{"formula": "second transition state in the aqueous acid hydrolysis of the Si-N bond of SiF3-NHBH2 (a cluster model of SiBN) by H3O⁺", "case": "3 further explicit waters, etchant at 1 mol/L, associative path; at this point: Si-O forms", "xc": "B3LYP-D4/C-PCM", "distance between the central Si and the leaving N [angstrom]": 1.732, "magnitude of the unstable-mode frequency [cm⁻¹]": 79, "incipient Si–O bond length [angstrom]": 3.077, "angle θ between the incipient bond and the bond to the leaving group (LG) [°]": 180}
{"formula": "fourth first-order saddle point for rupture of the Si-N bond of the Si(CH3)2(NH2)-NHSiH3 cluster (a model of SiCN) by H2F3⁻ in aqueous solution", "case": "3 further explicit waters, etchant at 1 mol/L, associative path; at this point: Si-N breaks", "xc": "B3LYP-D4/C-PCM", "distance between the central Si and the leaving N [angstrom]": 2.485, "magnitude of the unstable-mode frequency [cm⁻¹]": 94}
{"formula": "third transition state in the aqueous cleavage of the Si-N bond of Si(OH)3-NHSi(OH)3 (a cluster model of silicon nitride) by HO2⁻ (keeping its O-O bond)", "case": "3 further explicit waters, etchant at 1 mol/L, associative path; at this point: Si-N breaks", "xc": "B3LYP-D4/C-PCM", "distance between the central Si and the leaving N [angstrom]": 2.379, "magnitude of the unstable-mode frequency [cm⁻¹]": 165}
{"formula": "the first transition state in the aqueous cleavage of the Si-N bond of Si(NH2)2(OH)-N(SiH3)2 (a cluster model of silicon nitride) by H3PO4 with H3O⁺", "case": "3 further explicit waters, etchant at 1 mol/L, its parts already together, associative path; at this point: Si-O forms", "xc": "B3LYP-D4/C-PCM", "distance between the central Si and the leaving N [angstrom]": 1.719, "magnitude of the unstable-mode frequency [cm⁻¹]": 86, "incipient Si–O bond length [angstrom]": 2.337, "angle θ between the incipient bond and the bond to the leaving group (LG) [°]": 86}